- (001) Mg3PtPd surface [Cmcm], film 9.1 angstroms in thickness: PBEsol WF 4.15 eV